Calculated properties

| Formula | Space group | Case | Functional | Remark | Result |
|---|---|---|---|---|---|
| the aqueous cleavage of the Si-N bond of Si(CH3)2(NH2)-NHSiH3 (a cluster model of SiCN) by water | - | 3 further explicit waters, in pure water, associative path | LC-ωPBE-D3(BJ)/SMD//B3LYP-D4 | this method missed its lab check; rough, as its top isn't a saddle; ωB97M-V's Si-N barriers are far below those from measured etch rates | Gibbs energy of activation at 25 °C taken as the largest increase from the reactants or any preceding minimum 81.7 kJ mol⁻¹; log₁₀(k_TST/s⁻¹) per bond (pure H₂O, 25 °C) -1.5 |
| amorphous In-Ga-Zn oxide (In:Ga:Zn = 1:2:1) | - | O atom (bonded to 1 In and 2 Ga; 3.24 Å from the defect) at an O vacancy (charge 0; the missing O was bonded to 1 In, 1 Ga and 1 Zn; nearest metals Ga at 1.6 Å, Zn at 1.8 Å, In at 2.5 Å, Zn at 3.2 Å and Ga at 3.3 Å) | r2SCAN | not checked against measurements; a learned potential made the glass; with the core hole its sign may differ | O 1s XPS binding energy shift (initial-state approximation) referenced to the mean of all O sites in the defect-free film 0.77 eV; initial-state ΔBE(O 1s) vs. the same atom without the defect 0.31 eV |
| bare Ru(0001) | - | band of the up-and-down vibration of H bonded to three Ru (mixed with the in-plane vibration of H bonded to three Ru; one mode per cell) at the reacting site after the step BH3 → BH2* + H*, 1.0 nm² cell | rev-vdW-DF2 | such values missed their lab check in r2SCAN+rVV10; the product may have lower forms | harmonic frequency 1222 1/cm |
| amorphous In-Ga-Zn-O (In:Ga:Zn = 2:3:1) | - | O atom (bonded to 1 In and 3 Ga; 3.37 Å from the defect) at an O vacancy holding one H (charge -1; as H on metal; the missing O was bonded to 1 In, 2 Ga and 1 Zn; nearest metals In at 1.6 Å, Ga at 2.0 Å, Ga at 2.1 Å, Zn at 2.7 Å and Ga at 3.5 Å) | LAK on r2SCAN geometries | such values missed their lab check; a learned potential made the glass; it may ionize in a larger cell; metals trap two of the electrons, and in HSE06 such forms are almost never as stable as charge +1; the sign means little, as η is near 1 | ¹⁷O NMR quadrupolar coupling parameter C_Q -2.10 MHz |
| wurtzite AlN | P63mc | B on Al's site next to C on N's site, charge +2, spin 1/2, about Cs symmetry, nucleus: N with 1 B at 1.51 Å and 3 Al at 1.92 to 2.00 Å, 2.57 Å from the atom with the most spin, mean of 2 alike | HSE06 | - | isotropic ¹⁴N hfcc 5.57 MHz; ¹⁴N anisotropic hyperfine constant b (A∥ = a + 2b) 1.43 MHz; Voronoi spin population of the atom 0.025 electrons; Ns↑ − Ns↓ in the atom's PAW sphere 0.002 electrons; p-projected spin magnetization within the atom's PAW sphere 0.017 electrons |
| zinc-blende Si0.5Ge0.5 | - | gallium–gallium complex (Ga_{Si}–Ga_{Si}), an ordered alloy, charge -1, spin 1/2, about C2v symmetry, nucleus: Ge with 2 Si at 2.37 Å and 2 Ga at 2.44 Å, with the most spin | DD-PBE0 on HSE06 geometries | the cell is far too small for this state | Voronoi spin population of the atom 0.086 electrons |
| HCOO adsorbed on Ir(211) precovered with 1.6 hfac per nm² | - | 1.82 nm² cell, hfac: hexafluoroacetylacetonate | r2SCAN+rVV10//rev-vdW-DF2 | the same calculation in rev-vdW-DF2 missed its lab check on clean surfaces | energy of formation from H2O(g), CH4(g) and H2(g) 0.41 eV |
| ordered Hf0.5Zr0.5O2 | Pc | silver incorporated on the hafnium sublattice, polar orthorhombic phase, Hf and Zr in alternate (001) planes, charge -2, spin 1/2, about C1 symmetry, nucleus: O with 2 Zr at 2.11 to 2.29 Å and 2 Hf at 2.15 to 2.24 Å, 4.5 Å from the atom with the most spin | PBEsol on HSE06 geometries | - | isotropic hyperfine interaction with the oxygen-17 nucleus -3.81 MHz; ¹⁷O anisotropic HFCC A_aniso (A∥ = A_iso + 2A_aniso) -2.47 MHz; electric quadrupole interaction constant eQV_zz/h of O-17 -1.45 MHz; Voronoi spin population of the atom 0.015 electrons |
| HfSiO4 | I41/amd | N on O's site next to N on O's site, charge -1, spin 1/2, about C1 symmetry, nucleus: Hf with 2 N at 2.03 to 2.24 Å and 6 O at 2.15 to 2.36 Å, 2.24 Å from the atom with the most spin | PBEsol on HSE06 geometries | this charge is never the stable one | Voronoi spin population of the atom -0.014 electrons |
| complex of one oxygen vacancy and 2 hydrogen atoms near the interface of amorphous Al2O3 on single-layer MoS2 | - | in the amorphous Al2O3, 1.5 Å away from interface 1 | HISS | one site in one model; includes a wider rearrangement of the stack; a lower structure may be missing; the passivant doesn't stay bonded at the defect; an unsure charge correction; not checked against measurements | binding energy (positive if bound) relative to 2 free H atoms (Fermi level at the VBM of monolayer MoS2) 8.20 eV; binding energy (positive if bound) relative to 2 free H atoms (Fermi level at mid-gap of monolayer MoS2) 6.06 eV |
| layered hexagonal (held flat) ZnO with Be on 8.33% of the cation sites | - | clamped to the wurtzite phase's (0001) plane at +3% biaxial strain, one quasi-random Zn44Be4O48 cell | HSE06 on r2SCAN+rVV10 geometries | this method missed its lab check | calculated electronic band gap (counting any defect levels) 3.04 eV |
| amorphous Ga-Zn oxide (Ga:Zn = 1:1) | - | O atom (neighbours Ga at 1.92 Å (which has 4 O), Ga at 1.92 Å (4 O), Zn at 2.04 Å (5 O), Zn at 2.08 Å (4 O)), defect-free, quenched sample 3, 1 eV broadening, energy scale calibrated to ZnO's measured peak | r2SCAN with half a core hole | not checked against measurements; a learned potential made the glass | σ_peak of the O K-edge absorption (single peak) 1.71 Mb |